Computed values

Substitutional Al on the Hf site next to Li in an interstitial position in m-hafnium oxide (charge +1, spin 1/2, about C1 symmetry, nucleus: Hf with 7 O at 2.06 to 2.21 Å, 3.19 Å from the atom with the most spin) was studied in PBEsol on HSE06 geometries, where its local spin population from Voronoi analysis equals -0.004 electrons.

Within binary-encounter-Bethe (BEB) theory on G0W0 levels//ωB97X-D3(BJ), gaseous Ga(OSiH3) (name: (siloxo)gallium) (remark: not checked against measurements) is found to have a total cross section for ionization by electron impact at 10 eV of 0.00178 Å², a total cross section for ionization by electron impact at 12 eV of 0.445 Å², a total cross section for ionization by electron impact at 15 eV of 1.64 Å², a total cross section for ionization by electron impact at 20 eV of 3.77 Å², a total cross section for ionization by electron impact at 30 eV of 6.54 Å² and a total cross section for ionization by electron impact at 50 eV of 8.74 Å².

Substitutional B on the Sb site in stibnite antimony trisulfide (No. 62) (on the 4c site with 6 S neighbours at a mean 2.84 Å) was studied in r2SCAN+rVV10 with HSE06 band edges (remark: a further charge may be stable), where its maximum stable charge state, q_max equals 0.00 e.

Within PBEsol ΔSCF on r2SCAN+rVV10 geometries, a surface O atom (bonded to H and Al, and to Al of the adsorbate; donating an H bond to O; 0.2 Å above the adsorbate-free surface's top heavy atom) beside the adsorbed product of the step O-AlMe2* + O → O-AlMe(CH2)* + OH (earlier: AlMe3 monomer binds at O-H and loses Me as CH4) on hydroxylated α-Al2O3(0001), with 15.3 bridging OH per nm² (coverage 0.73 per nm²) (remark: its lab check passed, but had no case like this; the product may have lower forms) is found to have an O 1s binding energy (referenced to the vacuum level of the adsorbate-free surface, calibrated to one measured line) of 536.14 eV and an O 1s CLS relative to the substrate component of 1.80 eV.

Within r2SCAN ΔSCF on HSE06 geometries, an O atom (bonded to 1 H at 0.98 Å and 2 Si at 1.73 to 1.86 Å; bonded to the added H; 0.8 Å into the amorphous SiO2 from the Si/SiO2 interface at the channel's lower face) at interstitial H (charge +1; 1.5 Å into the amorphous SiO2 from the Si/SiO2 interface at the channel's lower face) in a stack of HfO2/SiO2 on a (110)-oriented silicon substrate (remark: atoms' shifts narrowly missed their lab check; one small model of the interface) is found to have an O 1s core-level shift (CLS) referenced to the mean binding energy within the a-SiO2 on the channel's upper side in the absence of the defect of 2.34 eV.

Within r2SCAN+rVV10, the reaction OH* + phenol → OPh* + H2O (surface group's replacement) on hydroxylated bixbyite In2O3(111) with 3.4×10¹⁴ cm⁻² bridging OH groups (1.78 nm² cell) (remark: not checked against measurements; no saddle was found; the barrier from the intact adsorbed state is unknown; the product isn't quite the equation's) is found to have an activation barrier relative to the start of the reaction pathway of 0.00 eV and an effective energy barrier including the desorption step (largest climb from any state to any later state) of 1.25 eV.

Substitutional Be on the Ta site in trigonal ditantalum nitride (Ta2N) (No. 162) was studied in r2SCAN meta-GGA (remark: not checked against measurements), where its solution energy of Be relative to bulk Be and bulk Ta equals 2.30 eV.

atomic Cl adsorbed on Ni-terminated δ-Ni2Si(100) (axes b < a < c) precovered with 5.7 CO per nm² (1.05 nm² cell) was studied in optB88-vdW//rev-vdW-DF2 (remark: the same calculation in rev-vdW-DF2 missed its lab check on clean surfaces), where its adsorption energy (negative values indicate binding) equals -3.21 eV and its ΔΔE_ads vs. clean surface (positive = weaker binding) equals 0.30 eV.

Within one-shot HSE06 on r2SCAN+rVV10 orbitals and geometries, a free-standing (110)-cut membrane of rutile-structured TiO2 (P42/mnm) comprising 6 cationic layers (2×1 cell, bare, doped with 1 Y for Ti and 1 interstitial H per 38 Å² cell, dopants in the second cation layer) (remark: not checked against measurements; one-shot gaps come out too wide in this compound; the k-mesh can miss a band edge) is found to have an EA (surface nearest the dopants) of 4.51 eV, an electron affinity E_ea of the film face away from the dopants of 4.33 eV and a calculated E_g (counting any surface states) of 3.94 eV.

interstitial Co in amorphous Zn2SiO4 (charge +3, mean over cells' lowest sites) was studied in r2SCAN meta-GGA (remark: a learned potential made the glass), where its q_Bader(Co) equals 1.64 e and its M_tot equals 4 Bohr magnetons.

A freestanding 3.12-nm-thick (111)-oriented thin film of cubic purple plague (AuAl2) (No. 225) (27 atomic layers, both faces Al-terminated and cut 0.87 Å above the next Au layer, 300 K, current along [10-1], by projection on atomic spheres) was studied in r2SCAN meta-GGA, where its proportion of the total ballistic conductance G_bal in atomic plane 7 from the top (a plane of aluminum) equals 2.1 %, its proportion of the total ballistic conductance G_bal in atomic plane 8 from the top (a plane of gold) equals 6.5 %, its proportion of the total ballistic conductance G_bal in atomic plane 9 from the top (a plane of aluminum) equals 1.9 %, its proportion of the total ballistic conductance G_bal in atomic plane 10 from the top (a plane of aluminum) equals 1.9 %, its proportion of the total ballistic conductance G_bal in atomic plane 11 from the top (a plane of gold) equals 6.3 % and its proportion of the total ballistic conductance G_bal in atomic plane 12 from the top (a plane of aluminum) equals 1.9 %.

Within HSE06 on r2SCAN+rVV10 geometries, the antipolar o-phase of ZrO2 with space group P 2_1/b 2_1/c 2_1/a (Pbca) (clamped to the polar phase's (011) plane at +1% biaxial strain, in its own lowest orientation) (remark: not checked against measurements) is found to have a relative energy (polar Pca2_1 film = 0) of 0.0 meV per formula unit.

Within r2SCAN meta-GGA, an O atom (bonded to 1 In and 2 Ga; 3.33 Å from the defect) at an O vacancy holding one H (charge +1; as H on metal; the missing O was bonded to 1 In and 2 Ga; nearest metals Ga at 1.7 Å, In at 2.2 Å, Ga at 2.8 Å, Ga at 3.0 Å and Ga at 3.3 Å) in amorphous indium gallium oxide with an atomic In:Ga ratio of 1:5 (remark: not checked against measurements; a learned potential made the glass; includes a lasting rearrangement of the glass; without the cell's charged background, about 0.2 eV higher per unit of positive charge; with the core hole its sign may differ) is found to have an O 1s BE shift (initial state only) vs. mean O BE of the defect-free film of 0.40 eV and an O 1s binding energy shift without final-state effects, relative to the same atom in the absence of the defect of 0.20 eV.

Within r2SCAN+rVV10//rev-vdW-DF2, AlI3 on Al/Ni-terminated NiAl(110) with 3.2 preadsorbed CH2CHCH2 per nm² (0.94 nm² cell) (remark: the same calculation in rev-vdW-DF2 missed its lab check on clean surfaces; the layer rearranges into a higher form than its reference, and a lower one may exist; it may split as it lands) is found to have a ΔΔE_ads vs. clean surface (positive = weaker binding) of 0.13 eV.

Within HSE06 hybrid DFT, substitutional Hf on the Al site next to an Al monovacancy in wurtzite aluminum nitride (charge +1, spin 3/2, about Cs symmetry, nucleus: Hf with 4 N at 1.96 to 2.07 Å, part of the defect, 4.47 Å from the atom with the most spin) (remark: the ground state is unsure; the isotropic part lacks core polarization) is found to have a Hf-177 isotropic HFCC of -2.56 MHz and a ¹⁷⁷Hf anisotropic hyperfine parameter b (A∥ = a + 2b) of 0.30 MHz.

Within harmonic transition-state theory on RPBE//rev-vdW-DF2, the AlH3I* → AlH3* + I* step on the (001) face of Al/Cu-terminated η2-CuAl, indexed with b < c < a is found to have a 200 °C forward rate constant, log10(k/s⁻¹) of 5.7, a 300 °C forward rate constant, log10(k/s⁻¹) of 6.8, a 400 °C forward rate constant, log10(k/s⁻¹) of 7.7 and a lg(k_rev/s⁻¹) at 300 °C, site-normalised, unit coverages of 7.0.

Within transition-state theory on RPBE, a single Au adatom on 1.5% biaxially tensile-strained Ni(111) (remark: not checked against measurements) is found to have a hopping rate per path in the easiest direction at 25 °C of 3.9e+10 s⁻¹.

C on O's site with added H (charge +7; 4.5 Å into the amorphous InGaZnO4 from the interface; nearest its centre are O at 1.2 Å, C at 1.8 Å and H at 1.8 Å) in a stack of amorphous SiO2 film on amorphous InGaZnO4 was studied in PBEsol on HSE06 geometries (remark: atoms' shifts narrowly missed their lab check; one small model of the interface; includes a wider rearrangement of the stack; an unsure alignment; atoms move off their sites), where its initial-state shift in the 1s binding energy of one oxygen atom caused by the defect centered 4.3 Å away equals 0.79 eV, its defect-induced ΔE_B(O 1s) (initial state, one atom 4.4 Å from the defect center, lower of 2 distinct values there) equals -0.32 eV, its initial-state O 1s core-electron binding energy shift (ΔCEBE) induced by the defect on one atom lying 4.4 Å from its centre, the higher in value of 2 classes at that radius equals 1.22 eV, its initial-state shift in the 2p binding energy of one gallium atom caused by the defect centered 4.6 Å away equals 0.73 eV and its initial-state shift in the 1s binding energy of one oxygen atom caused by the defect centered 4.7 Å away equals 1.37 eV.

An N atom (in a molecule with no bond to the surface; bonded to 2 C and Si) of intact adsorbed SiH3(NiPr2) on uncovered (111) face of rhodium (coverage 1.01 per nm²) was studied in r2SCAN+rVV10 (remark: at best metastable, as a reacted form is lower), where its bond length d(N-C) equals 1.47 Å, its bond length d(N-Si) equals 1.72 Å and its vertical distance above the highest heavy atom of the adsorbate-free surface equals 4.3 Å.

gaseous BF3(NHMe2) (name: (dimethylamine)trifluoroboron) was studied in binary-encounter-Bethe (BEB) theory on G0W0 levels//ωB97X-D3(BJ) (remark: not checked against measurements), where its peak position of the electron-impact ionization cross section equals 96 eV.

Within r2SCAN+rVV10, polar orthorhombic (Pca21) ZrO2 with Ge on 6.25% of the cation sites and Ce on 6.25% of the cation sites (stress-free, one quasi-random Zr28Ge2Ce2O64 cell) is found to have an average Born effective charge of Ge of 4.40 e, an average Born effective charge of Zr of 5.39 e, an average Born effective charge of Ce of 5.59 e and an average Born effective charge of O of -2.67 e.

inward diffusion of O at the Ru(10-10) surface (the most weakly bound atom of an adsorbed layer of 4.3 O atoms/nm² (3 per cell), with the others left on the surface, from its most stable site up to 2.15 Å deep to that 2.15 to 4.3 Å deep) was studied in rev-vdW-DF2 (remark: not checked against measurements; not the effective barrier, as the route passes a lower minimum that would trap the atom), where its energy of the saddle point relative to the starting site, without zero-point energy equals 1.96 eV.

Within PBE0-D3(BJ)//ωB97X-D3(BJ), SnCl3(hfac)(g) → SnCl3(g) + hfac(g) (hfac: hexafluoroacetylacetonato) (remark: not checked against measurements) is found to have a BDE(0 K) of 2.91 eV.

Within r2SCAN meta-GGA, an O atom (bonded to 1 In, 2 Ga and 1 Zn; to 1 In and 2 Ga without the defect; 2.42 Å from the defect) at an O vacancy holding two H (charge 0; as two H on metals; the missing O was bonded to 2 In and 1 Ga; nearest metals In at 1.8 Å, Ga at 2.0 Å, In at 2.9 Å, Zn at 3.1 Å and In at 3.3 Å) in amorphous mixed oxide of indium, gallium and zinc in the atomic proportions 3:1:1 (remark: such values missed their lab check; a learned potential made the glass; includes a lasting rearrangement of the glass) is found to have a ¹⁷O NMR quadrupolar coupling parameter C_Q of 3.97 MHz and an EFG asymmetry parameter η of 0.59.